DFT results

pristine GaN (10-10) facet, surface Ga atom (bonded to 3 N, and to O of the adsorbate; level with the adsorbate-free surface's top heavy atom) beside intact adsorbed CoCp(CO)2, surface coverage 1.01 nm⁻²
functional: r2SCAN+rVV10
smallest bonded Ga–N distance: 1.86 Å
longest Ga–N bond length: 1.94 Å
Ga(surface)-O(adsorbate) bond distance: 2.15 Å